{"formula": "gaseous Ni(NH2)", "case": "name: amidonickel", "xc": "binary-encounter-Bethe (BEB) theory on Hartree-Fock orbitals with an ωB97M-V threshold", "remark": "not checked against measurements; Hartree-Fock's electronic state may differ from DFT's", "maximum total electron ionization cross section σ_max [Å²]": 5.91, "electron ionization (EI) cross-section peak energy [eV]": 76}
{"formula": "gas-phase dissociation AsCl2(OEt)⁺ → AsCl2 + OEt⁺ (rearranged)", "xc": "ωB97M-V//ωB97X-D3(BJ)", "remark": "not checked against measurements; the ion is at best metastable", "fragmentation energy at 0 K [eV]": -0.46}
{"formula": "amorphous InGaZnO4 quenched at 270 K/ps", "case": "Zn atom (bonded to 5 O at 1.95 to 2.14 Å), quenched structure 7, no defects", "xc": "r2SCAN with semicore states", "remark": "such values missed their lab check; a learned potential made the glass", "nuclear quadrupole coupling constant C_Q of ⁶⁷Zn [MHz]": -7.4}
{"formula": "second transition state in the aqueous cleavage of the Si-O bond of Si(OH)F2-OSiH3 (a cluster model of SiO2) by HO2⁻ (keeping its O-O bond)", "case": "3 further explicit waters, etchant at 1 mol/L, associative path; at this point: Si-O forms", "xc": "ωB97M-V/SMD//B3LYP-D4", "bond order (Wiberg) of the Si–O linkage to the departing fragment": 0.64, "central Si atomic charge (IAO) [e]": 1.92, "IAO partial charge of the leaving oxygen atom [e]": -1.03, "Wiberg bond index of the forming Si–O bond": 0.14}
{"formula": "bixbyite In2O3", "case": "Fe in an interstitial position (Fe_i), defect charge +2, spin moment 4 μ_B, concentration 1·10²⁰ cm⁻³, neglecting scattering by free electrons and holes", "xc": "PBEsol (partly with r2SCAN force constants) + T-matrix and Boltzmann transport", "remark": "the same calculation in r2SCAN missed its lab check on dopants that give free carriers; the defect's scattering is probably a little low; leaves out scattering by the defect's spin or reorientation; rough, as an atom is too loosely held to be harmonic", "mean phonon-defect scattering rate τ⁻¹ at 0.5 THz from the force-constant perturbation V_K alone [ns⁻¹]": 0.25, "mean phonon-defect scattering rate τ⁻¹ at 1 THz from the force-constant perturbation V_K alone [ns⁻¹]": 5.7, "mean phonon-defect scattering rate τ⁻¹ at 1.5 THz from the force-constant perturbation V_K alone [ns⁻¹]": 58, "mean phonon-defect scattering rate τ⁻¹ at 2 THz from the force-constant perturbation V_K alone [ns⁻¹]": 140, "mean phonon-defect scattering rate τ⁻¹ at 3 THz from the force-constant perturbation V_K alone [ns⁻¹]": 110, "mean phonon-defect scattering rate τ⁻¹ at 4 THz from the force-constant perturbation V_K alone [ns⁻¹]": 87}
{"formula": "the gas-phase dissociative electron attachment e⁻ + ZrF(NMe2) → Zr(NMe2) + F⁻", "xc": "PBE0-D3(BJ)//ωB97X-D3(BJ)", "remark": "not checked against measurements; a ground state's spin is unsure", "0 K thermochemical limit for the reaction [eV]": 3.54}
{"formula": "thermal ALD of CoSi2 on Si-terminated CoSi2(111) using CoCl2(TMEDA) followed by SiH3CH3", "case": "doses: 10 Pa for 2 s then 100 Pa for 10 s, with 5 s purges, tmeda: tetramethylethylenediamine", "xc": "a mean-field microkinetic model on rev-vdW-DF2 (worse than guessing on published processes)", "remark": "this model missed its lab check; growth from the precursor alone may be false; the precursor already loosens a ligand as it lands; the model has no sink for the precursor's carbon, so any that stays limits growth; some by-products' volatility is assumed; saturation is unsure, as dense layers rebuild the surface; self-limited growth, off the film's composition", "net Co atom uptake per ALD cycle at 200 °C [atoms/nm²]": 0.53, "net Si atom uptake per ALD cycle at 200 °C [atoms/nm²]": 0.53}
{"formula": "OH-terminated amorphous Al2O3 (7.2 OH nm⁻²)", "case": "dicarbonyl(methylcyclopentadienyl)(nitrosyl)molybdenum adsorbed on a full inhibitor layer of acetylacetone (enol) (bound by Hacac + OH* → C5H7O2* + H2O; 3.6 per nm²), less one molecule per cell,, 1.11 nm² periodic slab model", "xc": "transition-state theory on HSE06-D3(BJ)//r2SCAN+rVV10", "remark": "not checked against measurements; one patch of a glass that a learned potential made; the slab has a lower form; with estimated vibrations", "E_a(molecular desorption, 250 °C) in the Arrhenius rate law [eV]": 0.56, "log10 of the rate coefficient for molecular desorption in s⁻¹ at 150 °C": 11.2, "log10 of the rate coefficient for molecular desorption in s⁻¹ at 250 °C": 12.5}
{"formula": "slab of GaN(0001) passivated with NH2 on ¾ of its uppermost Ga atoms and NH3 on the remaining ¼, after one-for-one replacement of NH2 by F to a coverage of 8.6 F/nm²", "case": "removal of one surface atom as GaF3(g), in-plane supercell area: 1.05 nm2", "xc": "rev-vdW-DF2//r2SCAN+rVV10", "remark": "not checked against measurements; an upper bound; the polar slab has an unscreened field", "lowest removal energy found among the sites, with any ligands supplied by the surface [eV]": 6.60}
{"formula": "alpha-quartz SiO2", "sg": "P3221", "case": "S migration by the vacancy mechanism, path: the lowest for long-range travel along one line, on O's site, paired with a vacancy of O, charge 0", "xc": "DFT (PBEsol)", "remark": "not checked against measurements", "diffusion barrier [eV]": 4.43}
{"formula": "atomic Cl adsorbed on amorphous Si3N4 with 4.3 NH2 and 4.3 NH per nm²", "case": "coverage 0.86 per nm²", "xc": "r2SCAN+rVV10", "remark": "one small patch, and a learned potential made the glass; the surface is metastable, as it has a lower form; a bond of the surface opens", "d_min(Cl_ads-Si_surf) [Å]": 2.11}
{"formula": "gas-phase electron-impact dissociative ionization e + IrF2Cl → IrFCl⁺ + F + 2e", "xc": "r2SCAN-D4//ωB97X-D3(BJ)", "remark": "not checked against measurements", "0 K thermochemical limit for the reaction [eV]": 13.52}